Al2InTlAs4 [I-4, No. 82], wavelength: 630, thickness: 600, diameter: 10, bias: 0.5, gap: HSE06, bands: semilocal by a photodiode's simulation (drift-diffusion, with HSE06's gap and AMSET on r²SCAN's bands) => photodiode bandwidth 62.42 GHz, quantum efficiency at 630 nm 98 %, bandwidth-efficiency product 60.99 GHz, saturation current density 8766.1 A/cm²